First-principles data

Within hybrid DFT (HSE06), the Ga-N pair ($\mathrm{Ga_{As}}$–$\mathrm{N_{As}}$) in GaAs (charge -1, spin 1/2, about C1 symmetry, nucleus: As with 4 Ga at 2.44 to 2.59 Å, 3.81 Å from the atom with the most spin) (remark: the isotropic part lacks core polarization; in a test radical the isotropic part was over 25% off the all-electron value) is found to have a smallest-magnitude principal value of the ⁷⁵As hyperfine tensor of 48.9 MHz, a ⁷⁵As hyperfine principal component A$_{2}$ (ordered by magnitude) of 50.7 MHz and a ⁷⁵As hyperfine principal component A$_{zz}$ (largest in magnitude) of 94.7 MHz.